{"compound": "cubic ruthenium aluminide (110)/enargite-type copper selenophosphate (010) stack", "method": "r2SCAN+rVV10 with HSE06 band edges", "remark": "this method failed a lab check: a barrier's change between two metals on one substrate", "Schottky barrier Φn [eV]": 0.58, "Schottky barrier Φp [eV]": 0.49}
{"compound": "beryllium oxide (10−10) covered by platinum (001)", "method": "r2SCAN+rVV10 with HSE06 band edges", "Schottky barrier Φn [eV]": 6.04}
{"compound": "Hf4CuSi4 in contact with diamond (110)", "method": "r2SCAN with HSE06 band edges", "remark": "this method failed its lab check", "Schottky barrier Φn [eV]": 4.26, "Schottky barrier Φp [eV]": 1.04}
{"compound": "PdSn4 in contact with InGaP2 (110)", "method": "r2SCAN with HSE06 band edges", "remark": "this method failed its lab check", "Schottky barrier Φn [eV]": 0.97, "Schottky barrier Φp [eV]": 0.76}
{"compound": "chromium diboride in contact with gallium nitride (10-10)", "method": "r2SCAN with HSE06 band edges", "remark": "this method failed its lab check", "Schottky barrier Φn [eV]": 0.94, "Schottky barrier Φp [eV]": 2.21}
{"compound": "hexagonal manganese antimonide (10-10)/tetragonal tin dioxide (100) stack", "method": "r2SCAN+rVV10 with HSE06 band edges", "remark": "this method failed a lab check: a barrier's change between two metals on one substrate", "Schottky barrier Φn [eV]": -0.34, "Schottky barrier Φp [eV]": 3.19}
{"compound": "La_Ti at the C54-TiSi2(010)/Si(001) interface", "system": "2D concentration of 1.35×10¹⁴ atoms per cm²", "method": "DFT-HSE06", "remark": "a lone dopant may differ; an idealized interface; the same calculation in r2SCAN failed its lab check", "n-type Schottky barrier height [eV]": 0.35, "hole barrier height [eV]": 0.80}
{"compound": "P6/mmm TaB2(10-11) on I-42d CuGaSe2(101)", "method": "r2SCAN+rVV10 with HSE06 band edges", "remark": "this method failed a lab check: a barrier's change between two metals on one substrate", "Schottky barrier Φn [eV]": 0.49, "Schottky barrier Φp [eV]": 0.88}